PBEsol predicts that tetragonal MoW<sub>4</sub>Ta<sub>5</sub> (P4/mmm, #123) has an incompressibility of 261 GPa. MACE-MPA-0 (machine-learned potential) predicts that monoclinic MnSc<sub>2</sub>Mg<sub>2</sub>S<sub>6</sub> (C2/m, #12) has an incompressibility of 59 GPa. LDA gives Y2TeS (P63/mmc) an incompressibility of 91 GPa. PBEsol gives Nb2TaVGe2 (Immm) (on the lattice of Zr2TaVGe2) an incompressibility of 133 GPa.